DFT results

TiPdSi (P4/nmm) / PW91 (remark: doubtful: it includes the strain energy of another functional's geometry) / formation energy from the elements: -0.37 eV per atom